| formula | space group | system | functional | remark | result |
|---|---|---|---|---|---|
| adsorbed Al(C2H5)I on the Al-terminated ZrAl3(110) slab in the D0₂₃ structure | - | - | r2SCAN+rVV10//rev-vdW-DF2 | the same calculation in rev-vdW-DF2 missed its lab check; some starts fell apart, so it may be short-lived | energy of formation from Al(s), CH4(g), HI(g) and H2(g) -0.93 eV |
| W | #229 | vacancy-mediated Hf diffusion, substitutional on the W site, paired with V_W | PBEsol on r2SCAN geometries | not checked against measurements | migration energy for three-dimensional diffusion 1.79 eV; maximum saddle-point energy of the dopant-moving jumps, with the lowest dopant–vacancy pair as zero 1.13 eV; binding energy of the solute–vacancy pair (positive values mean binding) 0.07 eV |
| ordered Hf0.5Zr0.5O2 | #7 | Hf-site Ga adjacent to O-site F, polar orthorhombic phase, Hf and Zr in alternate (001) planes, charge +1, spin 1/2, on the O site with 2 Hf and 1 Zr at a mean 2.11 Å, about C1 symmetry, nucleus: O with 1 Ga at 1.95 Å and 2 Zr at 2.05 to 2.20 Å, 2.76 Å from the atom with the most spin | DD-PBE0 on HSE06 geometries | a lower, rearranged state exists | isotropic hyperfine interaction with the oxygen-17 nucleus -3.86 MHz; ¹⁷O dipolar hyperfine coupling T (A∥ = a_iso + 2T) -5.25 MHz; ¹⁷O quadrupolar coupling constant CQ -3.02 MHz; Voronoi spin population of the atom 0.028 electrons |
| bare β-Ga2O3(010) | - | surface Ga atom (bonded to H and 3 O; 0.1 Å above the adsorbate-free surface's top heavy atom) beside reacted SiH4 (split into SiH3 (on O) and H (on Ga)), coverage 0.73 per nm² | HSE06 ΔSCF on r2SCAN+rVV10 geometries | its lab check passed, but had no case like this; the surface is metastable, as it has a lower form; its calibration, in a metal, may not carry over; other products may be lower | binding energy Eb of the gallium 2p3/2 level with respect to the vacuum level of the surface without adsorbates (calibrated to one measured line) 1123.19 eV |
| non-crystalline In–Ga–Zn oxide with [In]:[Ga]:[Zn] = 3:2:1 | - | O atom (neighbours Ga at 1.85 Å (which has 5 O), In at 2.09 Å (5 O), In at 2.12 Å (4 O); 2.53 Å from the defect) at an O vacancy holding one H (charge +1; as H on metal; the missing O was bonded to 2 In, 1 Ga and 1 Zn; nearest metals In at 2.0 Å, In at 2.1 Å, Ga at 2.7 Å, Zn at 2.9 Å and Zn at 3.0 Å) | r2SCAN ΔSCF | not checked against measurements; a learned potential made the glass; without the cell's charged background, about 0.2 eV higher per unit of positive charge | O 1s core-level binding energy shift relative to the O average in the defect-free film -0.24 eV |
| Zn-doped InSb (F-43m, 2.3×10²⁰ cm⁻³, 1.56% of In sites substituted) | - | ordered array of charge-neutral dopants, undoped lattice constants from r2SCAN+rVV10 | DFT-r2SCAN | not checked against measurements | average relative change in lattice parameter for an unconstrained cell -0.132 %; linear lattice strain per unit dopant concentration -5.84 Å^3; calculated bandgap shift caused solely by the dopants' lattice strain 0.024 eV |
| hydroxylated (101) face of α-cristobalite SiO2 with 4.9 OH nm⁻² present as single silanols | - | band of the Si-O stretch of OH bonded to Si (mixed with the motion of the slab's own bonds; the higher in wavenumber of 2 such; 2 modes per cell) at the reacting site after the step O-SiMe3* + SiH2Cl2 → O-SiH2Cl* + SiMe3Cl (earlier: SiMe3(NMe2) binds at O-H and loses NMe2 as HNMe2), lateral cell size 1.6 nm² | r2SCAN+rVV10 | such values missed their lab check in r2SCAN+rVV10; the product may have lower forms | mean harmonic wavenumber weighted by IR intensity 958 cm⁻¹; harmonic frequency of the deuterated isotopologue (D replacing H) 931 cm⁻¹ |
| O_i in amorphous InGaZnO4 | - | charge -2, as an oxide ion, with O bonded to Ga at 1.88 Å, Ga at 1.88 Å, In at 2.08 Å | DFT-r2SCAN | a learned potential made the glass | largest harmonic vibrational wavenumber with only the defect atoms free to move 654 cm⁻¹; net charge on that O (Bader partitioning) -1.31 e |
| monoclinic HfO2 | P21/c | Fe on Hf's site, charge -2, 4 unpaired electrons, no free-carrier scattering, averaged over directions | r2SCAN + T-matrix and Boltzmann transport | this method missed its lab check on dopants that give free carriers; the defect's scattering is probably a little low; leaves out scattering by the defect's spin or reorientation; the host's anharmonic force constants fit less well than usual | threshold defect concentration (10% decrease in lattice thermal conductivity κ_lat, 300 K) 6.5e+19 per cm³; threshold defect concentration (50% decrease in lattice thermal conductivity κ_lat, 300 K) 9.4e+20 per cm³ |
| reaction Ni(iPr-amd)2* + H* → Ni(iPr-amd)* + HiPr-amd* on Ni/Si-terminated NiSi(111) | - | HiPr-amd: N,N'-diisopropylacetamidine, iPr-amd: N,N'-diisopropylacetamidinate | harmonic transition-state theory on r2SCAN+rVV10//rev-vdW-DF2 | the same calculation in rev-vdW-DF2 missed its lab check on barriers; the surface itself rearranges | log10 of the forward rate coefficient in s⁻¹ per surface site at 200 °C, for unit coverages of the reactants 0.9; log10 of the forward rate coefficient in s⁻¹ per surface site at 300 °C, for unit coverages of the reactants 3.2; log10 of the forward rate coefficient in s⁻¹ per surface site at 400 °C, for unit coverages of the reactants 4.8; 300 °C reverse rate constant per site at unit coverages, log10(k/s⁻¹) -16.7 |
| alpha-Al2O3 | - | Al-site Hf adjacent to Al-site Hf, charge 0, spin 1, about Ci symmetry, nucleus: Al with 6 O at 1.77 to 2.03 Å, 3.32 Å from the atom with the most spin, mean of 2 alike | PBEsol on HSE06 geometries | the ground state is unsure | ²⁷Al quadrupolar coupling constant -7.65 MHz; Voronoi spin population of the atom 0.006 electrons |
| amorphous In-Zn-O with In:Zn = 5:1 | - | In atom (bonded to 5 O; to 6 O without the defect; 3.61 Å from the defect) at interstitial H (charge -1; as a hydroxyl; nearest metals In at 2.6 Å, In at 2.7 Å, In at 2.7 Å, In at 3.0 Å and In at 3.1 Å) | HSE06 on r2SCAN geometries | such values missed their lab check, which had only other elements; a learned potential made the glass; it may ionize in a larger cell; metals trap two of the electrons, and in HSE06 such forms are almost never as stable as charge +1; includes a lasting rearrangement of the glass | ¹¹⁵In quadrupolar coupling constant C_Q -270 MHz |
| bare Mo(110) | - | C atom (bonded to H and 2 C, and to 2 Mo of the surface; one of 2 alike) of intact adsorbed (benzene)(1,3-cyclohexadiene)ruthenium, coverage 0.89 per nm² | r2SCAN ΔSCF on r2SCAN+rVV10 geometries | not checked against measurements; partly dissociated, with a bond stretched by over 18% | core-level C 1s binding-energy shift (relative to C bonded to H, 2 C and Ru in gaseous Ru(C6H6)(chd), a weighted mean over 7 such atoms, after adding the adsorbate-free surface's work function) -0.78 eV; initial-state part of the C 1s shift (relative to C bonded to H, 2 C and Ru in gaseous Ru(C6H6)(chd), a weighted mean over 7 such atoms, after adding the adsorbate-free surface's work function) 1.79 eV; final-state (screening) part of the C 1s shift (relative to C bonded to H, 2 C and Ru in gaseous Ru(C6H6)(chd), a weighted mean over 7 such atoms, after adding the adsorbate-free surface's work function) -2.57 eV |
| 2H-MoSe2 (space group P63/mmc) with O replacing 2.08% of the Se atoms (6.7×10²⁰ cm⁻³) | - | layered bulk crystal, periodic neutral dopants, pristine r2SCAN+rVV10 cell, no SOC | TASK on r2SCAN+rVV10 geometries | not checked against measurements | conduction band velocity normalized to the undoped band's at the level one electron per dopant would reach (corrected for the dopant array's band folding) 1; spectral weight retained by the unfolded CB at the energy that one electron per dopant would fill it to 78 %; O character of the CB (at EF for 1 e⁻ per dopant) 0.7 %; site-projected conduction-band weight (replaced atom, before doping, at the level reached with one electron per dopant) 0.5 % |
| Al+V co-substituted ZrO2 with the tetragonal P42/nmc structure (cation-site fractions: 3.12% Al, 3.12% V) | - | σ = 0, single SQS configuration, Zr30AlVO64 | DFT-r2SCAN | the same calculation in r2SCAN+rVV10 missed its lab check | orientationally averaged static dielectric constant, clamped cell 52.1; lowest principal low-frequency permittivity at constant strain, electronic plus ionic 19.5; middle principal static relative permittivity at fixed strain 63.7; ε_max^S (static, largest principal value) 73.0 |
| gaseous AlH2(SiMe3) | - | name: dihydrido(trimethylsilyl)aluminium | binary-encounter-Bethe (BEB) theory on G0W0 levels//ωB97X-D3(BJ) | not checked against measurements | electron-impact total ionization cross section (TICS) at 10 eV 0.217 Å²; electron-impact total ionization cross section (TICS) at 12 eV 1.08 Å²; electron-impact total ionization cross section (TICS) at 15 eV 3.24 Å²; electron-impact total ionization cross section (TICS) at 20 eV 7.84 Å²; electron-impact total ionization cross section (TICS) at 30 eV 13.6 Å²; electron-impact total ionization cross section (TICS) at 50 eV 17.4 Å² |
| clean silicon (111) surface with a 2×2 array of adatoms | - | reaction B(CH3)3(g) → B(CH3)2* + CH3* (dissociative adsorption; B(CH3)2 goes to the Si rest atom and CH3 to the Si adatom) at an adatom and the nearest rest atom (bare Si and bare Si), 1.54 nm² slab cell | r2SCAN+rVV10 | - | d_B-Si (new bond, final state) 2.05 Å; d_C-Si (new bond, final state) 1.88 Å |
| [In(C2H8N2)3]³⁺ in aqueous solution | - | octahedral, singlet, ligand bound by 6 amine N; ligand, in any protonation state: ethylenediamine | B3LYP-D4/C-PCM with no outer waters | - | N–H bond length of the H with the most positive partial charge 1.023 Å; zero-point energy 908.0 kJ mol⁻¹; CN of In 6 |
| O vacancy carrying 2 added H near the interface of an Al2O3 layer on Ga-terminated GaAs(001) | - | 0.1 Å into the amorphous Al2O3 from interface 1, the upper cation-terminated (001) face of GaAs against Al2O3 | DFT-HSE06 | one site in one model; includes a wider rearrangement of the stack; a lower structure may be missing; the passivant doesn't stay bonded at the defect; not checked against measurements | energy to remove 2 H atoms to the free-atom limit, Fermi level at the top of the GaAs valence band 4.39 eV |
| zincblende Si0.5Ge0.5 | - | Si-site Ag, atomically ordered alloy, net magnetization 2 μB/cell (q = +1), 1 μB/cell (q = 0) | HISS | the spin is unsure | mass-weighted structural difference ΔQ = (Σ mi ΔR_i²)^½ between charge states +1 and 0 1.73 amu^½ Å; largest atomic displacement between the +1 and 0 charge states 0.08 Å |
| O interstitial near the amorphous HfO2/amorphous Al2O3 interface | - | 5.1 Å inside a-Al2O3 from interface 2, coordinated by 2 O (q = +2) or 3 Al (q = -2) | HISS | one site in one model; a metastable level in HSE06; the defect moves or rebonds away from this site; the same calculation in HSE06 missed its lab check | (0/-1) charge transition level above the VBM of amorphous HfO2 2.59 eV |
| Ta | P42/mnm | S trapped at a vacancy, the lowest of the inequivalent Ta sites, vacancies in equilibrium, under 1 bar of S2, if no compound forms | r2SCAN+rVV10 on rescaled r2SCAN geometries | not checked against measurements; beyond the dilute limit, so only a formal value | log₁₀ ceq (dissolved S atoms per host atom, T = 100 °C) 13.0; log₁₀ ceq (dissolved S atoms per host atom, T = 400 °C) 4.8; log₁₀ ceq (dissolved S atoms per host atom, T = 800 °C) 1.1 |
| single Sb adatom, θ-TaN(0001) with full NH coverage in place of the next N | - | - | transition-state theory on r2SCAN+rVV10 with rev-vdW-DF2's prefactor | this method missed its lab check on barriers; the program warned about an electronic state; the slab's magnetism may be an artefact; an idealized termination | single-path hopping rate in the most favorable direction at 25 °C 2.6e+07 s⁻¹; single-path hopping rate in the most favorable direction at 100 °C 2.5e+08 s⁻¹; single-path hopping rate in the most favorable direction at 250 °C 3.2e+09 s⁻¹; single-path hopping rate in the most favorable direction at 400 °C 1.3e+10 s⁻¹ |
| clean Pt(111) | - | band of the Mo-O stretch of O bonded to Mo (one mode per cell) at the reacting site after the step MoO2Cl2 → MoOCl2* + O*, lateral cell size 1.1 nm² | rev-vdW-DF2 | such values missed their lab check in r2SCAN+rVV10; the product may have lower forms | harmonic frequency ω 976 cm⁻¹ |
| CoSi2 | Fm-3m | cleavage through a sheet of Ti on Co sites in the (111) plane, fluorite-type structure, 2.05 Ti per nm² or 1 per 4 primitive cells of the plane, neutral cell, cut between atomic planes 1.53 Å apart, with Si outermost on both sides | DFT-r2SCAN | - | rigid decohesion energy at an opening of 0.25 Å 0.380 J/m²; rigid decohesion energy at an opening of 0.45 Å 0.945 J/m²; rigid decohesion energy at an opening of 0.65 Å 1.515 J/m²; rigid decohesion energy at an opening of 0.9 Å 2.109 J/m²; rigid decohesion energy at an opening of 1.4 Å 2.800 J/m²; rigid decohesion energy at an opening of 2.2 Å 3.098 J/m² |
| amorphous Ga-Zn-O with Ga:Zn = 2:1 | - | Ga atom (bonded to 4 O; 3.44 Å from the defect) at an O vacancy with one H 3.4 Å away (charge +1; as H on metal; the missing O was bonded to 2 Ga and 1 Zn; the metals nearest to the vacant site are Ga at 1.7 Å, Ga at 2.0 Å, Zn at 2.1 Å, Ga at 3.3 Å and Zn at 3.4 Å) | HSE06 on r2SCAN geometries | such values missed their lab check; a learned potential made the glass | ⁷¹Ga quadrupolar coupling constant C_Q 15.6 MHz |
| H2O adsorbed on Rh(111) precovered with 2.5 Me-amd per nm² | - | 1.57 nm² cell, Me-amd: N,N'-dimethylacetamidinate | r2SCAN+rVV10//rev-vdW-DF2 | the same calculation in rev-vdW-DF2 missed its lab check on clean surfaces; the slab's lower magnetic state isn't used | binding energy to the surface (negative if bound) -0.64 eV |
| Ir(CH2CHCH2)(CO)3 adsorbed on Ir(111) with a precoverage of 5.6 CO nm⁻² | - | simulation cell of 1.61 nm² in the surface plane | rev-vdW-DF2 | this method missed its lab check on clean surfaces; a bond is so stretched that an adsorbate may be little more than its pieces; a ligand is bound by another atom than usual; an adsorbed state may be short-lived | binding energy to the surface (negative if bound) -3.25 eV |
| C on Si's site near the interface of nitrided SiO2 on the polar faces of 4H-SiC | - | 0.7 Å into the 4H-SiC from interface 1, the Si face, (0001), of 4H-SiC against nitrided SiO2, at a site bonded to 3 C + 1 N | TASK | one site in one model; the same calculation in HSE06 missed its lab check | U_eff (q = +1) 0.65 eV; U_eff (q = 0) 2.27 eV; U_eff (q = -1) 0.47 eV |
| Zn2SnO4 (P4122) containing 7.7×10²⁰ cm⁻³ substitutional Ta on Sn sites (6.25% site fraction) | - | regularly spaced neutral dopants, constrained to the pristine r2SCAN cell, no SO coupling | DFT-r2SCAN | the same calculation in HSE06 missed its lab check | Fermi level relative to the valence band maximum 3.014 eV; increase in the optical gap ΔEg,opt 1.004 eV; optical effective mass of the conduction electrons 0.407 m0; unscreened plasma frequency 1.62 eV |
| amorphous In-Ga-O with In:Ga = 1:2 | - | Ga atom (bonded to 5 O at 1.90 to 2.01 Å), pristine, quenched model 4 | LAK on r2SCAN geometries | such values missed their lab check; a learned potential made the glass | ⁷¹Ga quadrupolar coupling constant C_Q 18.9 MHz |
| reaction Co(iPr-amd)2* → Co(iPr-amd)* + iPr-amd* on Co/Si-terminated CoSi(100) precovered with 14.1 Si per nm² | - | 1.56 nm² cell, iPr-amd: N,N'-diisopropylacetamidinate | rev-vdW-DF2 | this method missed its lab check on clean surfaces' barriers; the barrier may be far too high, as the path may not begin at the reactant's lowest pose; the path may rise further; only an estimate, as no saddle converged | Ea from the adsorbed reactant 0.60 eV; ETS − E(gas-phase reactant) -1.66 eV |